## In5P2AsSb2 in F222, Fe substituting for In (next to 4 Sb), 1 in 15
r²SCAN+rVV10 results
energy of substitution: 1.42 eV

## C54 RuAl₂, Be_Al defect, 1-in-32 replacement
BEEF-vdW results
remark: doubtful: it includes the strain energy of another functional's geometry
energy of substitution: 0.96 eV

## Cr₂Rh in Fd-3m, Mn_Cr defect, 1-in-16 replacement
r²SCAN+rVV10 results
energy of substitution: 0.10 eV

## Mo₂SnS₆ in P3m1, Fe_Mo defect (site 1 of 2), 1-in-8 replacement
LDA results
remark: doubtful: it includes the strain energy of another functional's geometry
energy of substitution: 2.96 eV

## WCrCo₂ in P4/mmm, Ta_W defect, 1-in-8 replacement
SevenNet-0 (machine-learned potential) results
energy of substitution: -0.14 eV

## A15 Mo₃Sn, Ir_Sn defect, 1-in-8 replacement
r²SCAN results
energy of substitution: -0.41 eV

## tetragonal SrCuO₂, Gd_Sr defect, 1-in-8 replacement
PET-OMat-S (machine-learned potential) results
energy of substitution: -2.35 eV

## Sc₄Rh₂CoZn in R-3m, Ti_Sc defect (next to 1 Co, 4 Rh, 6 Sc and 3 Zn), 1-in-16 replacement
MS0 results
remark: doubtful: it includes the strain energy of another functional's geometry
energy of substitution: 0.29 eV